Simulation summary

We ran r2SCAN meta-GGA on SrAl2Ge2 (P63/mmc) and found that its D_calc is 4.11 g cm⁻³, its cohesive energy (E_coh) is 3.81 eV per atom and its N(E_F) is 0.05 per eV per atom.
When ScCu3Al2 (P6/mmm) is calculated with r2SCAN meta-GGA, the D_calc is 5.42 g cm⁻³, the cohesive energy (E_coh) is 4.16 eV per atom and the N(E_F) is 0.437 per eV per atom.
We ran HSE06 hybrid DFT on Ca7BeNb8F48 (P1) and found that its D_calc is 2.67 g cm⁻³.
When Ba3PtO4 (I4/mmm) is calculated with r2SCAN meta-GGA, the D_calc is 7.65 g cm⁻³, the ΔE vs. competing phases is 44 meV per atom and the cohesive energy (E_coh) is 5.18 eV per atom.
We ran r2SCAN+rVV10 on CdZnGa3As3Se2 (Cm) and found that its D_calc is 5.43 g cm⁻³ and its cohesive energy (E_coh) is 3.22 eV per atom.
We ran r2SCAN meta-GGA on BaMg2O3 (Immm) and found that its D_calc is 4.90 g cm⁻³, its ΔE vs. competing phases is 46 meV per atom and its cohesive energy (E_coh) is 5.19 eV per atom.
We ran r2SCAN meta-GGA on CaRhO3 (C2/m) and found that its D_calc is 4.62 g cm⁻³, its ΔE vs. competing phases is 133 meV per atom, its cohesive energy (E_coh) is 4.99 eV per atom and its N(E_F) is 0.34 per eV per atom.
We ran r2SCAN meta-GGA on TiTaWC3 (Cmcm) and found that its D_calc is 11.89 g cm⁻³, its ΔE vs. competing phases is 42 meV per atom, its cohesive energy (E_coh) is 7.86 eV per atom and its N(E_F) is 0.11 per eV per atom.
In experiments on CrSi2 (C40, P6222), the density is 5 g/cm³ (pycnometry). We ran r2SCAN meta-GGA on CrSi2 (Cccm) (without spin polarization) and found that its D_calc is 5.17 g cm⁻³ and its cohesive energy (E_coh) is 4.52 eV per atom.
When Ta4Nb12C15 (P3m1) is calculated with r2SCAN meta-GGA, the D_calc is 9.40 g cm⁻³, the ΔE vs. competing phases is 37 meV per atom, the cohesive energy (E_coh) is 7.85 eV per atom and the N(E_F) is 0.30 per eV per atom.
We ran r2SCAN meta-GGA on Ga5GeBiAs3 (Cm) and found that its D_calc is 5.82 g cm⁻³, its ΔE vs. competing phases is 56 meV per atom, its cohesive energy (E_coh) is 3.12 eV per atom and its N(E_F) is 0.18 per eV per atom.
When Ba2BiTaO6 (C2/m) is calculated with r2SCAN meta-GGA, the D_calc is 8.01 g cm⁻³, the ΔE vs. competing phases is 10 meV per atom and the cohesive energy (E_coh) is 5.91 eV per atom.